Simulation summary

1. clean Mo(110) surface, reaction [C2H5O]* + Mo(NtBu)2(NMe2)2 → NMe2* + [C2H5O]Mo(NtBu)2(NMe2) (Mo(NtBu)2(NMe2)2 = bis(tert-butylimido)bis(dimethylamido)molybdenum) at a full inhibitor layer of ethanol (bound by EtOH → C2H5O* + ½ H2; 5.9 per nm²), 1.54 nm² surface unit cell: rev-vdW-DF2//r²SCAN+rVV10 (remark: not checked against measurements) E(adsorbed products) − E(separated reactants) 0.53 eV
2. I loss from SiI<sub>2</sub>N(C(CH<sub>3</sub>)(NCH<sub>3</sub>))(CH<sub>3</sub>)* to give SiIN(C(CH<sub>3</sub>)(NCH<sub>3</sub>))(CH<sub>3</sub>)* + I* on the Ni/Si-terminated (111) facet of NiSi: optB88-vdW//rev-vdW-DF2 (remark: not checked against measurements) Δ<sub>r</sub>E for separately adsorbed species -0.30 eV